First-principles data

At the PW91 level, InAlP2 in P-4m2 (+1.6% biaxial strain in the (001) plane, other dimensions held) shows a strain energy Es of 5.848 meV atom⁻¹ and an avg. in-plane stress (+ = tension) of 2.372 GPa.

At the DFT (PBE) level, La2MnTiS6 in Fm-3m, #225 shows a DOS near EF (about ±0.2 eV) of 0.374 states/eV per atom, a spin polarization near EF of -6.51 % and a maximum local spin moment of 3.006 Bohr magnetons.

At the DFT (PBEsol) level, Sn3HfO8 in P2 shows a Hf-site bond length averaged over the 6 nearest neighbours of 2.081 Å.

At the PET-OMat-S (machine-learned potential) level, luzonite-type In0.75Ga0.25As in P-43m, #215 shows a cell volume per atom of 28.1 Å³ per atom.

According to PBE+D3(BJ), HfPtSe4 in P2/m (-2.4% biaxial strain in the (100) plane) has an a-axis lattice constant of 6.010 Å, a b of 3.653 Å, a lattice parameter c of 5.961 Å, a density of 8.757 g cm⁻³, a mean nearest-neighbor separation of 2.570 Å and a shortest Pt–neighbor distance in the first coordination shell of 2.537 Å.

According to RPBE, CuSiN2 in I-42d, #122 (at 2.5 GPa) (remark: doubtful) has a DOS near EF (about ±0.2 eV) of 0.508 states/eV per atom and a spin polarization near EF of -21.02 %.

At the DFT (PBEsol) level, Zn3In2Si3N8 in Pm, #6 (-1.5% [100] uniaxial strain, lateral dimensions fixed) shows a mean nearest-neighbor separation of 1.837 Å, a shortest N–neighbor distance in the first coordination shell of 1.692 Å and a longest N–X distance (X = first-shell neighbor) of 2.059 Å.

At the DFT (PBE) level, gadolinium oxyselenide in P-3m1, #164 (-3.6% [0001] uniaxial strain) shows an average lateral strain of 1.072 %.

According to DFT (PBEsol), AuPb4 in Fd-3m, #227 has a density of 10.69 g cm⁻³, a mean nearest-neighbor separation of 2.701 Å, an a-axis lattice constant of 10.84 Å and a minimum Au–neighbor distance d_min of 2.701 Å.

According to PET-OMat-S (machine-learned potential), AlVC2 in R3m, #160 has a cell volume per atom of 12.0 Å³ per atom.

At the r2SCAN meta-GGA level, La2FeAlO6 in Fm-3m, #225 (remark: doubtful) shows an average electron effective mass of 1.90 mₑ.

According to DFT (PBEsol), NaAgCl2 in P4/mmm, #123 has a calculated band-gap energy of 1.15 eV.

At the bond-order (force field) level, ordered CdSe0.375Te0.625 in Pm, #6 (-3.6% [010] uniaxial strain) shows a cell volume per atom of 31.0 Å³ per atom.

At the r2SCAN+rVV10 level, ordered Sn0.5Ge0.5S0.5Se0.5 in Pm, #6 ((001) in-plane biaxial strain of +3%) shows a longest S–X distance (X = first-shell neighbor) of 2.654 Å and a relative change in the (001) interplanar spacing of -1.821 %.

According to DFT (PBE), VPtTe4 in P2/m, #10 (at 6 GPa) has a DOS near EF (about ±0.2 eV) of 0.543 states/eV per atom, a spin polarization near EF of 44.22 % and a maximum local spin moment of 1.806 Bohr magnetons.

According to PET-MAD-S 1.6 (machine-learned potential), In2Pb in Fm-3m, #225 (remark: without LO-TO splitting) has a highest Γ-point phonon frequency of 90 cm⁻¹.